{"compound": "tetragonal B2NP", "space_group": "P-4m2", "system": "(001) biaxial strain, ε = -1.6%", "method": "r²SCAN", "electron band mass [mₑ]": 0.29}
{"compound": "rhombohedral In2N5Sc3", "space_group": "R-3m", "method": "vdW-DF-cx", "electron band mass [mₑ]": 0.59}
{"compound": "alpha-zinc phosphide", "system": "(001) biaxial strain, ε = +0.8%", "method": "GGA-PBE", "remark": "doubtful: the gap is so narrow that the bands may be inverted", "electron band mass [mₑ]": 0.15}
{"compound": "Rb2AgYCl6", "space_group": "Fm-3m", "system": "on the lattice of Rb2AgSbCl6", "method": "r²SCAN", "electron band mass [mₑ]": 0.40}
{"compound": "GaAlS3", "space_group": "C2/m", "method": "GGA-PBE", "electron band mass [mₑ]": 0.17}
{"compound": "monoclinic GeN4Si2", "space_group": "Pm", "method": "GFN1-xTB (tight binding)", "electron band mass [mₑ]": 0.89}
{"compound": "orthorhombic O5SbTa", "space_group": "Amm2", "method": "GGA-PBE", "electron band mass [mₑ]": 0.47}
{"compound": "GaIn3O6", "space_group": "R3", "method": "MS2", "electron band mass [mₑ]": 0.17}
{"compound": "trigonal SSeSnZn", "space_group": "P3m1", "method": "DFT-LDA", "remark": "doubtful: the gap is so narrow that the bands may be inverted", "electron band mass [mₑ]": 0.36}
{"compound": "trigonal La3O6Y", "space_group": "P3m1", "system": "uniaxial strain ∥ [1-100]: -3%", "method": "revPBE", "electron band mass [mₑ]": 1.70}
{"compound": "Mg4ZrN4", "space_group": "P-43m", "system": "+1.5% biaxial strain in the (001) plane, other dimensions held", "method": "optB88-vdW", "electron band mass [mₑ]": 0.35}
{"compound": "Sc2GeSiO7", "space_group": "Cm", "method": "WC", "electron band mass [mₑ]": 2.34}
{"compound": "tetragonal Al2LaLuO6", "space_group": "P4/mmm", "system": "P = 10 GPa", "method": "GGA-PBEsol", "electron band mass [mₑ]": 0.47}
{"compound": "rock-salt silver chloride", "method": "WC", "electron band mass [mₑ]": 0.26, "experiment": "electron mass = 0.43 m_e"}
{"compound": "tetragonal scandium oxysulfide", "space_group": "I4/mmm", "method": "GGA-PBE", "electron band mass [mₑ]": 4.62}
{"compound": "monoclinic Cs2Se3Sn", "space_group": "C2/m", "method": "r²SCAN", "electron band mass [mₑ]": 0.45}